DFT results

## AlGaO₃, mercury at the gallium position in a sheet, substituted fraction x = 1/7
HSE06 results
calculated maximum bandgap in the neighbourhood of the Fermi energy: 2.426 eV
calculated E_LUMO − E_HOMO: 0.373 eV
net magnetic moment of the simulation cell (spin only): 1 μ_B
maximum atom-resolved spin moment: 0.177 μ_B

## Pt₃PO₄F₃ in R3, nitrogen at the oxygen position (4-fold site), 25% N doping
RPBE results
net magnetic moment of the simulation cell (spin only): 1 μ_B
maximum atom-resolved spin moment: 0.248 μ_B

## Al2BAs3 in P3m1
GGA-PBE results
cell volume per atom: 20.4 Å3/atom

## PdCoFe₂(110) surface in P4/mmm, film thickness 3.8 Å
GGA-PBEsol results
electronic DOS in a window of about ±0.2 eV centered on the Fermi energy: 0.923 states/eV per atom
maximum atom-resolved spin moment: 2.886 μ_B

## AlTaO4 in C2/m, (100) surface, 11.6 Å film
revTPSS results
VBM depth below vacuum: 7.65 eV

## BaCu2S2 in I4/mmm, (100) surface, 5.8 Å film
rSCAN results
remark: doubtful: it includes the strain energy of another functional's geometry
surface energy σ: 0.87 J m-2

## MoWS₂Te₂ in P3m1, phosphorus at the tellurium position (next to 3 W), substituted fraction x = 1/8
GGA-PBE results
remark: doubtful: it includes the strain energy of another functional's geometry
ΔE_sub: -0.08 eV

## ordered Hf₀.₅Zr₀.₅C(112̄0) surface in R3̄m, film thickness 9.9 Å
GGA-PBE results
electron work function: 3.36 eV

## AlSc₅N₆ in C2/m
GGA-PBE results
a: 9.945 Å
b-axis lattice constant: 4.481 Å
length of lattice vector c: 6.293 Å
density: 4.190 g/cc
average nearest-neighbor distance: 2.189 Å
β (conventional cell): 108.4 deg

## InScO3 in C2/m, (100) surface, 11.5 Å film
GGA-PBEsol results
VBM depth below vacuum: 6.19 eV

## TaLi₇O₆ in R3, nickel at the lithium position (site 3 of 3), 14.3% Ni doping
RPBE+U results
net magnetic moment of the simulation cell (spin only): 1 μ_B
maximum atom-resolved spin moment: 1.150 μ_B

## CdCl2-type CdBr2 in R-3m, sheet, 2 layers
HSE06 results
calculated band gap: 4.28 eV
expt.: bulk CdBr2 (R-3m): band gap 4.47 eV